Q: What does GGA-PBE give for tetragonal K2La2Ti3O10 (I4/mmm, No. 139) (remark: doubtful)?
A: The reciprocal of the direction-averaged inverse hole effective mass is 1.991 m_0.

Task: estimate the LDA result for Ge3Si3N8 (Pm) (+1.5% shear strain between [100] and [010]).
Answer: reciprocal of the direction-averaged inverse hole effective mass 1.216 m_0

Task: estimate the GGA-PBE result for a free-standing 2D crystal of moly disulfide (MoS2) (strained +2.4% along both in-plane axes).
Answer: reciprocal of the direction-averaged inverse hole effective mass 1.869 m_0, total energy per atom referenced to zero strain 15.83 meV/atom and mean in-plane 2D stress (positive = tensile) 3.595 N/m

Q: What does GGA-PBE give for cubic KSrHfBiO6 (F-43m, No. 216) (-1.5% isotropic strain within the (111) plane) (remark: doubtful)?
A: The reciprocal of the direction-averaged inverse hole effective mass is 1.380 m_0.

Q: What does PBE+D3(BJ) give for tetragonal ordered Sn0.5Si0.5S2 (I-4, No. 82)?
A: The reciprocal of the direction-averaged inverse hole effective mass is 0.792 m_0.

Q: What does LDA give for CdInGaO4 (Imma) (-2.25% biaxial strain in the (100) plane, other dimensions held)?
A: The reciprocal of the direction-averaged inverse hole effective mass is 1.293 m_0.

Task: estimate the GGA-PBEsol result for vacancy-ordered double perovskite cesium hexachloroplatinate(IV).
Answer: reciprocal of the direction-averaged inverse hole effective mass 3.282 m_0

Q: What does LDA give for Sn4Se5S3 (Cm)?
A: The reciprocal of the direction-averaged inverse hole effective mass is 0.745 m_0.